Computed values

## N vacancy with added H near the SiO2/GaN(1-100) interface, 0.5 Å from interface 1 on the GaN side
DFT (r2SCAN) results
remark: one site in one model; the defect moves or rebonds away from this site; includes a wider rearrangement of the stack; the passivant doesn't stay bonded at the defect; its depth differs with its charge; not checked against measurements
binding energy of H relative to an interstitial H 5.7 Å into the GaN, EF at the VBM of GaN (positive = bound): -0.01 eV